First-principles data

Compound & Symmetry & Method & Result \\
\hline
Ti2RhPd & I4/mmm, #139 & r²SCAN & 3d-projected local density of states at the Fermi level per eV per titanium atom 1.25; 4d-projected local density of states at the Fermi level per eV per rhodium atom 0.29; 4d-projected local density of states at the Fermi level per eV per palladium atom 0.23 \\
BaNiAs2 & Cmcm & r²SCAN & 5d-projected local density of states at the Fermi level per eV per barium atom 0.16; 3d-projected local density of states at the Fermi level per eV per nickel atom 0.52; 4s-projected local density of states at the Fermi level per eV per arsenic atom 0.028; 4p-projected local density of states at the Fermi level per eV per arsenic atom 0.32 \\
Co8Au & I4/mmm & r²SCAN & 3d-projected local density of states at the Fermi level per eV per cobalt atom 0.59; 5d-projected local density of states at the Fermi level per eV per gold atom 0.14 \\
Pd4PtAu7 & P-3m1, #164 & r²SCAN & 4d-projected local density of states at the Fermi level per eV per palladium atom 0.80; 5d-projected local density of states at the Fermi level per eV per platinum atom 0.77; 5d-projected local density of states at the Fermi level per eV per gold atom 0.090 \\
Ca4NiPt & C2/c, #15 & r²SCAN & 3d-projected local density of states at the Fermi level per eV per calcium atom 0.34; 3d-projected local density of states at the Fermi level per eV per nickel atom 0.28; 5d-projected local density of states at the Fermi level per eV per platinum atom 0.079 \\
PrIrP & I41md, #109 & r²SCAN & 5d-projected local density of states at the Fermi level per eV per praseodymium atom 0.52; 5d-projected local density of states at the Fermi level per eV per iridium atom 0.60; 3p-projected local density of states at the Fermi level per eV per phosphorus atom 0.39 \\
Y2Co3IrP4 & P-4m2, #115 & r²SCAN & 4d-projected local density of states at the Fermi level per eV per yttrium atom 0.30; 3d-projected local density of states at the Fermi level per eV per cobalt atom 0.36; 5d-projected local density of states at the Fermi level per eV per iridium atom 0.29; 3p-projected local density of states at the Fermi level per eV per phosphorus atom 0.15 \\
LaFe2SiP & I4mm, #107 & r²SCAN & 5d-projected local density of states at the Fermi level per eV per lanthanum atom 0.31; 4f-projected local density of states at the Fermi level per eV per lanthanum atom 0.062; 3d-projected local density of states at the Fermi level per eV per iron atom 0.56; 3p-projected local density of states at the Fermi level per eV per silicon atom 0.11; 3p-projected local density of states at the Fermi level per eV per phosphorus atom 0.080 \\